First-principles data

r2SCAN+U+rVV10 run on trigonal iron chloride (Fe3Cl8) [P3121, No. 152] finished: maximum local magnetic moment = 4.03 μ_B, magnetization = 0.00 T, FM stabilisation energy against the most favourable competing order = -8 meV per magnetic atom
DFT (r2SCAN) run on tetragonal copper palladium thorium oxide (Cu2Pd4ThO8) [I4/mmm, No. 139] (remark: the magnetic order is undecided) finished: maximum local magnetic moment = 0.57 μ_B, magnetization = 0.11 T, FM stabilisation energy against the most favourable competing order = 0.0 meV per magnetic atom
DFT (r2SCAN) run on CrRh [P63/mmc] finished: maximum local magnetic moment = 3.00 μ_B, FM stabilisation energy against the most favourable competing order = -490 meV per magnetic atom
r2SCAN+U run on monoclinic iron thorium bromide (FeThBr6) [C2/c, No. 15] (remark: the magnetic order is undecided) finished: maximum local magnetic moment = 3.66 μ_B, magnetization = 0.00 T, FM stabilisation energy against the most favourable competing order = 0.0 meV per magnetic atom
DFT (r2SCAN) run on Gd4Pt3Bi4 [P-43m] finished: maximum local magnetic moment = 7.06 μ_B, magnetization = 0.00 T, magnitude of the spin polarization at the Fermi level = 0.0 %, FM stabilisation energy against the most favourable competing order = -8 meV per magnetic atom
DFT (r2SCAN) run on orthorhombic rubidium oxide (Rb13O7) [Imm2, No. 44] finished: maximum local magnetic moment = 0.38 μ_B, magnetization = 0.02 T, magnitude of the spin polarization at the Fermi level = 97 %, FM stabilisation energy against the most favourable competing order = 2 meV per magnetic atom
DFT (r2SCAN) run on orthorhombic cobalt arsenide (Co2As) [Amm2, No. 38] finished: maximum local magnetic moment = 1.62 μ_B, magnetization = 0.00 T, magnitude of the spin polarization at the Fermi level = 0.0 %, FM stabilisation energy against the most favourable competing order = -16 meV per magnetic atom
DFT (r2SCAN) run on tetragonal potassium cobalt chromium fluoride (KCoCrF6) [I-4m2, No. 119] finished: maximum local magnetic moment = 2.59 μ_B, magnetization = 0.57 T, FM stabilisation energy against the most favourable competing order = 10 meV per magnetic atom
DFT (r2SCAN) run on tetragonal lead technetium oxide (Pb2TcO4) [P42/mbc, No. 135] finished: maximum local magnetic moment = 1.67 μ_B, magnetization = 0.00 T, FM stabilisation energy against the most favourable competing order = -41.5 meV per magnetic atom
DFT (r2SCAN) run on orthorhombic lithium manganese oxide (LiMn2O3) [Immm, No. 71] finished: maximum local magnetic moment = 3.79 μ_B, magnetization = 0.00 T, magnitude of the spin polarization at the Fermi level = 0.0 %, FM stabilisation energy against the most favourable competing order = -35 meV per magnetic atom
DFT (PBE) run on La2I3 [R-3m] finished: maximum local magnetic moment = 0.16 μ_B, magnetization = 0.05 T, magnitude of the spin polarization at the Fermi level = 7 %, FM stabilisation energy against the most favourable competing order = 11 meV per magnetic atom
DFT (r2SCAN) run on orthorhombic titanium ruthenium arsenide (TiRuAs) [Ima2, No. 46] (remark: the magnetic order is undecided) finished: maximum local magnetic moment = 0.49 μ_B, magnetization = 0.08 T, magnitude of the spin polarization at the Fermi level = 1 %, FM stabilisation energy against the most favourable competing order = 2 meV per magnetic atom
r2SCAN+rVV10 run on MnZr2NS2 [P-3m1] finished: maximum local magnetic moment = 4.21 μ_B, magnetization = 0.59 T, magnitude of the spin polarization at the Fermi level = 22 %, FM stabilisation energy against the most favourable competing order = 7 meV per magnetic atom
DFT (r2SCAN) run on rhombohedral Ti-Nb-Mn-Co compound TiNbMn2Co4 [R-3m, No. 166] finished: maximum local magnetic moment = 3.46 μ_B, magnetization = 1.25 T, magnitude of the spin polarization at the Fermi level = 85 %, FM stabilisation energy against the most favourable competing order = 38 meV per magnetic atom
DFT (r2SCAN) run on monoclinic sodium chromium oxide (Na4Cr5O10) [C2/m, No. 12] finished: maximum local magnetic moment = 2.32 μ_B, magnetization = 0.00 T, magnitude of the spin polarization at the Fermi level = 0.0 %, FM stabilisation energy against the most favourable competing order = -13 meV per magnetic atom
r2SCAN+rVV10 run on tetragonal NaSrTiRuO6 [I-4, No. 82] finished: maximum local magnetic moment = 1.42 μ_B, magnetization = 0.00 T, FM stabilisation energy against the most favourable competing order = -134 meV per magnetic atom
DFT (r2SCAN) run on orthorhombic gadolinium iridium germanide (Gd2IrGe) [Amm2, No. 38] finished: maximum local magnetic moment = 7.10 μ_B, magnetization = 0.01 T, magnitude of the spin polarization at the Fermi level = 12 %, FM stabilisation energy against the most favourable competing order = -8 meV per magnetic atom
DFT (PBE) run on orthorhombic rubidium iron sulfide (RbFe2S3) [Cmcm, No. 63] finished: maximum local magnetic moment = 2.31 μ_B, magnetization = 0.00 T, FM stabilisation energy against the most favourable competing order = -219 meV per magnetic atom
DFT (r2SCAN) run on hexagonal Eu-Ag-Al compound EuAg4Al [P-6m2, No. 187] finished: maximum local magnetic moment = 6.89 μ_B, magnetization = 0.67 T, magnitude of the spin polarization at the Fermi level = 29 %, FM stabilisation energy against the most favourable competing order = 5 meV per magnetic atom
r2SCAN+U+rVV10 run on rhombohedral thallium nickel chloride (TlNiCl3) [R-3m, No. 166] finished: maximum local magnetic moment = 1.66 μ_B, magnetization = 0.00 T, FM stabilisation energy against the most favourable competing order = -53 meV per magnetic atom
r2SCAN+rVV10 run on triclinic copper manganese fluoride (CuMnF4) [P-1, No. 2] finished: maximum local magnetic moment = 4.08 μ_B, magnetization = 0.00 T, FM stabilisation energy against the most favourable competing order = -35 meV per magnetic atom
r2SCAN+U run on monoclinic Cr2ClF5 [C2, No. 5] finished: maximum local magnetic moment = 2.41 μ_B, magnetization = 0.00 T, FM stabilisation energy against the most favourable competing order = -13 meV per magnetic atom
DFT (r2SCAN) run on MnFe3Si [R3m] finished: maximum local magnetic moment = 2.76 μ_B, magnetization = 1.94 T, magnitude of the spin polarization at the Fermi level = 14 %, FM stabilisation energy against the most favourable competing order = 38.8 meV per magnetic atom
DFT (r2SCAN) run on monoclinic thallium tungsten chloride (TlWCl5) [C2/m, No. 12] finished: maximum local magnetic moment = 1.11 μ_B, magnetization = 0.00 T, FM stabilisation energy against the most favourable competing order = -70 meV per magnetic atom
DFT (r2SCAN) run on Li4Sc2Nb2C3 [P-3m1] finished: maximum local magnetic moment = 0.11 μ_B, magnetization = 0.04 T, magnitude of the spin polarization at the Fermi level = 1 %, FM stabilisation energy against the most favourable competing order = 18.2 meV per magnetic atom
r2SCAN+U run on SrCoGe2O6 [C2/c] finished: maximum local magnetic moment = 2.64 μ_B, magnetization = 0.00 T, FM stabilisation energy against the most favourable competing order = -3 meV per magnetic atom
r2SCAN+U run on monoclinic cobalt vanadium oxide (CoVO3) [Cc, No. 9] finished: maximum local magnetic moment = 2.54 μ_B, magnetization = 0.00 T, FM stabilisation energy against the most favourable competing order = -13 meV per magnetic atom
r2SCAN+U run on triclinic rubidium iron uranium oxide (Rb2Fe3U2O10) [P1, No. 1] finished: maximum local magnetic moment = 3.71 μ_B, magnetization = 0.00 T, FM stabilisation energy against the most favourable competing order = -54 meV per magnetic atom
r2SCAN+U run on tetragonal manganese zirconium fluoride (MnZrF6) [P42/m, No. 84] finished: maximum local magnetic moment = 4.27 μ_B, magnetization = 0.00 T, FM stabilisation energy against the most favourable competing order = -1 meV per magnetic atom
r2SCAN+U run on monoclinic lithium calcium vanadium fluoride (Li2Ca3V2F12) [C2/m, No. 12] finished: maximum local magnetic moment = 2.24 μ_B, magnetization = 0.00 T, FM stabilisation energy against the most favourable competing order = -75 meV per magnetic atom
r2SCAN+U run on monoclinic nickel iron oxide (NiFe3O6) [Cm, No. 8] finished: maximum local magnetic moment = 3.90 μ_B, magnetization = 0.21 T, FM stabilisation energy against the most favourable competing order = -247 meV per magnetic atom
DFT (r2SCAN) run on tetragonal barium manganese nitride (BaMn2N2) [I-4m2, No. 119] finished: maximum local magnetic moment = 3.05 μ_B, magnetization = 0.00 T, magnitude of the spin polarization at the Fermi level = 0.0 %, FM stabilisation energy against the most favourable competing order = -114 meV per magnetic atom